| Compound | Symmetry | Theory | Result |
|---|---|---|---|
| CdIn2SnAs4 | I-42m, No. 121 | r2SCAN+rVV10 | cutoff MFP giving half of the total lattice thermal conductivity at room temperature by the BTE with the r2SCAN meta-GGA 306.7 nm; 4ph scattering rate Γ_4ph normalised by the total rate for heat-carrying modes at room temperature (BTE with r2SCAN force constants) 24.1 % |
| YbCuW2O8 | P2/c | HSE06 | formation energy per atom -2.2 eV/atom |